Calculated properties

Formula, Case, Theory, Remark, "Log10 of the permeability in mol/(m s Pa) (that cell's, dilute gas, 25 °C)", "Log10 of the permeability in mol/(m s Pa) (that cell's, dilute gas, 200 °C)", "Log10 of the permeability in mol/(m s Pa) (that cell's, dilute gas, 400 °C)"
amorphous MgAl2O4 network, "one triplet O2 molecule, at one cell's bottleneck, centred 1.03 Å from the nearest atom of the undisturbed glass, closest contact O to Al 1.90 Å", transition-state theory on r2SCAN+rVV10, "not checked against measurements; a learned potential made the glass; bonds of the glass change; the search can miss sites where the gas takes an electron or reacts; for the intact gas, which may also react with the glass; the gas reacts beyond the saddle; the barrier is only a lower bound for its path; the gas is partly an ion, which semilocal DFT favours; some of the gas's spin passes to the glass; a lower path may be missing; uncertain by an order of magnitude or more; a real film may be far more permeable", -69.3, -49.6, -39.6